Crystal & Symmetry & System & Functional & Surface energy [J/m²] \\
\hline
monoclinic InAl$_2$NAs$_2$ (010) surface & Cm, #8 & 5.6 Å slab & DFT-r2SCAN & 0.73 \\